DFT results

Task: estimate the HSE06 result for BeV2O6 (P2).
Answer: modulus of elasticity (HSE06) 48 GPa, modulus of elasticity in shear 24 GPa, K_0 17 GPa and G_min 13.9 GPa